Computed values

## BPSG dielectric containing three boron and two phosphorus atoms per 14 silicon atoms (represented by Si28B6P4O75), reaction Si-O + HCl → Si-Cl + H-O of one molecule with one Si-O bond, in the pre-reactive complex for attack at Si in 4-fold O coordination, at a typical 1.61 Å bond to a leaving O that links 2 Si at an angle of 147°
r2SCAN+rVV10 results
remark: the glass is a bond-switching model
Bader effective charge of the Si being attacked: 3.27 e
QTAIM charge of the leaving O atom: -1.64 e
q_Bader(Cl of the molecule): -0.39 e
Bader charge on the transferred H atom: 0.37 e

## amorphous silicon oxycarbide with 9% C and no H (modelled as Si42C10O64), reaction Si-O + HBr → Si-Br + H-O of one molecule with one Si-O bond, at one 1.68 Å bond picked for a low transition state, with the attacked Si bonded to 3 O and 1 C, and the leaving O to 2 Si at an angle of 125° to the bond, before the molecule comes
r2SCAN+rVV10 results
remark: the glass is a bond-switching model
Bader effective charge of the Si being attacked: 3.14 e
QTAIM charge of the leaving O atom: -1.61 e